Computed values

the reaction CH3CH2I* → CH2CH2I* + H* on Ru(0001) precovered with 1.9 (Cp) per nm², 1.59 nm² cell
functional: rev-vdW-DF2
remark: this method missed its lab check on clean surfaces' barriers; any barrier to entering the layer is left out; the saddle is mainly another motion than the bond's breaking; a reactant or product has no intact minimum; further bonds break past the saddle
transition-state level on the energy profile, with the gas-phase reactant as zero: -1.13 eV

the reaction HCOOH* → COOH* + H* on Rh(211) precovered with 2.8 CH2CHCH2 per nm², 1.07 nm² cell
functional: rev-vdW-DF2
remark: this method missed its lab check on clean surfaces' barriers; the layer rearranges into a higher form than its reference, and a lower one may exist; any barrier to entering the layer is left out
transition-state level on the energy profile, with the gas-phase reactant as zero: -0.30 eV

decomposition of CH₃CH₂OH* to CH₃CH₂O* + H* on the (110) surface of molybdenum precovered with ethylbenzene at 1.7 molecules per square nanometer, 1.75 nm² cell, PhEt: ethylbenzene
functional: rev-vdW-DF2
remark: this method missed its lab check on clean surfaces' barriers; the search may have missed a lower arrangement of the layer; any barrier to entering the layer is left out
transition-state level on the energy profile, with the gas-phase reactant as zero: -0.58 eV

reaction Ir(MeCp)(cod)* → Ir(MeCp)* + cod* on Ir(211) precovered with 5.5 H per nm², 1.82 nm² cell, cod: 1,5-cyclooctadiene
functional: r2SCAN+rVV10//rev-vdW-DF2
remark: the same calculation in rev-vdW-DF2 missed its lab check on clean surfaces' barriers; the barrier may be far too high, as the path may not begin at the reactant's lowest pose; a lower path may have been missed; any barrier to entering the layer is left out
transition-state level on the energy profile, with the gas-phase reactant as zero: -2.94 eV